{"formula": "Al2Cu3Ni3", "sg": "#160", "case": "Al_Cu^{×} defect (next to 4 Al, 1 Cu and 3 Ni), cell size N_atoms = 32", "xc": "DFT-r2SCAN", "average outward displacement of the defect's nearest neighbors [angstrom]": 0.033, "maximum host-atom displacement [angstrom]": 0.326}